DFT results

compound; space group; method; result
CaNiRh2B; P4/mmm; DFT-r2SCAN; "absolute value of eQV_zz/h at the nickel nucleus 2.61 MHz; highest Ni NQR frequency 1.31 MHz; Vzz at the Rh nucleus -5.76 ×10²¹ V/m²; ηQ(Rh) 0.62; Vzz at the B nucleus 0.18 ×10²¹ V/m²; ηQ(B) 0.00"
GdCu2Zn3; P6/mmm; DFT-r2SCAN; "absolute value of eQV_zz/h at the copper nucleus 12.4 MHz; highest Cu NQR frequency 6.19 MHz; Vzz at the Zn nucleus -3.50 ×10²¹ V/m²; ηQ(Zn) 0.69; absolute value of eQV_zz/h at the zinc nucleus 10.3 MHz; highest Zn NQR frequency 2.87 MHz"